DFT results

Formula; Space group; System; Method; Remark; Result
Ge2 Ti1 W1; P4mm, tetragonal; -; PBEsol; -; "ρ 10.26 g/cm³; mean NN distance 2.667 Å; lattice parameter a 3.367 Å; lattice parameter c 5.382 Å; average distance from the W site to its 10 nearest neighbors 2.720 Å"
NaLaO2 (sodium lanthanum oxide); R-3m, rhombohedral; -; PET-OMAD-S (machine-learned potential); -; average volume per atom 15 Å3/atom
cubic perovskite CsCdF3; Pm-3m; -1% biaxial strain in the (001) plane; PBEsol; -; average electron effective mass 0.40 m0
cubic Laves phase LaAl2; Fd-3m; -; r2SCAN; -; average volume per atom 22 Å3/atom
Ga2 Nb1; P6/mmm, hexagonal; -; PBEsol; -; "elastic tensor component C13 95.22 GPa; elastic tensor component C33 288.4 GPa; elastic tensor component C44 91.31 GPa; isotropic Poisson ratio (VRH) 0.375"
zinc blende boron monophosphide; -; +1.5% [111] uniaxial strain, lateral dimensions fixed; PBEsol; -; "elastic strain energy 2.947 meV per atom; longitudinal stress in uniaxial tension (+) or compression (−) 6.087 GPa"
CsAu (caesium auride); Pm-3m, cubic; +1.2% (110) biaxial strain; RPBE+D3; doubtful; average electron effective mass 0.32 m0
Ti2AlC MAX phase; P63/mmc; at 5 GPa; SevenNet-0 (machine-learned potential); -; average volume per atom 13 Å3/atom